r2SCAN+rVV10 shifted to the HSE06 gap run on PbNa2GeCl6 (R3, No. 146) finished: onset of direct absorption at 1 per μm = 4.24 eV, calculated onset above band gap = 0.05 eV, onset of direct absorption at 10 per μm = 4.46 eV, direct absorption at 589 nm = 0.00 per μm, efficiency of an ideal solar cell 0.5 μm thick by direct absorption = 0.0 %
r²SCAN run on Pd3Al (I4/mcm) finished: elastic constant (C11) = 276 GPa, elastic constant (C12) = 103 GPa, elastic constant (C13) = 143 GPa, elastic constant (C33) = 243 GPa, elastic constant (C44) = 57.8 GPa, elastic constant (C66) = 21.5 GPa
r²SCAN run on IrBiAc2O8 (P-1, No. 2) finished: electrons per atom (filled shells, Bi 6s) = 1.1, band centre from the valence band top (filled shells, Bi 6s) = -9.02 eV, electrons per atom (filled shells, Bi 6p) = 1.1, band centre from the valence band top (filled shells, Bi 6p) = -4.47 eV, electrons per atom (filled shells, Ac 6d) = 1.0, band centre from the valence band top (filled shells, Ac 6d) = -3.06 eV
r²SCAN run on SnMgLa2N (P4/mmm, No. 123) finished: electrons per atom (filled shells, La 5d) = 2.0, band centre from the Fermi level (filled shells, La 5d) = -2.52 eV, electrons per atom (filled shells, La 4f) = 0.2, band centre from the Fermi level (filled shells, La 4f) = -1.97 eV, electrons per atom (filled shells, Sn 5s) = 1.4, band centre from the Fermi level (filled shells, Sn 5s) = -7.35 eV
r²SCAN run on Y2Au4Zn3 (Cmce) finished: reflectance (450 nm) = 58 %, reflectance (550 nm) = 63 %, reflectance (633 nm) = 67 %, reflectance (650 nm) = 67 %
r2SCAN+rVV10 shifted to the HSE06 gap run on SrMg2As2 (P-3m1) finished: calculated onset above band gap = 0.48 eV, onset of direct absorption at 10 per μm = 2.86 eV, direct absorption at 589 nm = 0.00 per μm, efficiency of an ideal solar cell 0.5 μm thick by direct absorption = 10.4 %
r2SCAN+U run on gamma-WFe2O6 finished: electron mass (along a) = 3.0 m_e, electron mass (along c) = 3.6 m_e
r2SCAN+rVV10 run on La4GeSb2Te (P2/m, No. 10) finished: elastic constant (C46) = 19.1 GPa